BePd$_2$Si in Fm$\bar{3}$m, cubic by r2SCAN meta-GGA → rms group velocity of electrons at the Fermi energy 9.95 10⁵ m/s
HTe$_4$Zr$_5$ in I4/m, tetragonal by r2SCAN meta-GGA → rms group velocity of electrons at the Fermi energy 3.98 10⁵ m/s, Drude plasma frequency anisotropy ratio at the r2SCAN level (largest over second largest of the three axes) 1.2